Calculated properties

With transition-state theory on optB88-vdW//r2SCAN+rVV10, we obtain for MoO2Cl2 adsorbed on a full inhibitor layer of (dimethylamino)dimethyl(octyl)silane (bound by SiMe2(nOct)(NMe2) + H* → SiC10H23* + C2H7N; 2.8 per nm²) on amorphous SiO2 with 4.1 OH/nm² (A = 1.45 nm² per cell) (remark: not checked against measurements; one patch of a glass that a learned potential made; the slab has a lower form; with estimated vibrations) an activation energy of non-dissociative desorption at 400 °C (Arrhenius) of 0.70 eV, a log10 k_des (k_des in s⁻¹) for desorption of the intact molecule at 250 °C of 9.7, a log10 k_des (k_des in s⁻¹) for desorption of the intact molecule at 400 °C of 11.2 and a log10 k_des (k_des in s⁻¹) for desorption of the intact molecule at 550 °C of 12.1.